* Ti2TaRu4Al (R3m): BEEF-vdW density of states N(E) averaged over approximately EF ± 0.4 eV 0.189 states/eV per atom
* La7YCo3 (P3), neutral O interstitial, 33-atom cell: r2SCAN meta-GGA (remark: doubtful: this method may have relaxed the cell to another structure than the given one) density of states N(E) averaged over approximately EF ± 0.4 eV 0.992 states/eV per atom
* LaWB4 (Cmmm, No. 65): PET-OMat-S (machine-learned potential) cell volume per atom 11.6 A^3/atom
* ScZr4Cu (P4/mmm, No. 123): r2SCAN meta-GGA density of states N(E) averaged over approximately EF ± 0.2 eV 1.155 states/eV per atom
* Y2BiO2 (I4/mmm, No. 139): v2-sregTM density of states N(E) averaged over approximately EF ± 0.4 eV 0.137 states/eV per atom
* Zr2VCo3 (R-3m): DFT (PBEsol) density of states N(E) averaged over approximately EF ± 0.4 eV 1.039 states/eV per atom
* kawazulite (Bi2Te2Se), rhenium-for-bismuth substitution (Re_Bi), 1 in 14: r2SCAN0 net spin magnetisation per cell 2 μ_B
* Sr5N2S2 (C2/m, No. 12): SG4 calculated band gap Eg 0.72 eV
* Mg2Tl (P-62m, No. 189), (10-10) face, 14.1 Å film: DFT (PBEsol) surface energy per unit area 0.66 J/m^2
* V3Cr2Al2 (R-3m): DFT (PBEsol) total magnetic moment per atom 0.18 Bohr magnetons per atom
* ScRhZn4 (F-43m), neutral Sc vacancy, 24-atom cell: r2SCAN meta-GGA mean outward displacement of first-shell atoms from the defect site -0.012 angstrom, largest host-atom relaxation distance 0.130 angstrom
* Zr2Si (I4/mcm, No. 140), yttrium-for-zirconium substitution (Y_Zr), 6.25% Y: MS-PBEl density of states N(E) averaged over approximately EF ± 0.4 eV 0.649 states/eV per atom